Simulation summary

| formula | symmetry | theory | remark | ΔE_mix vs. Cmmm Pb3CdSn2Te6 and Cmmm Pb3CdSn2Se6 [meV per atom] |
|---|---|---|---|---|
| Pb3CdSn2Te4Se2 | Cmmm | PBEsol | doubtful: the cell and its end members may not have kept one structure | 28.62 |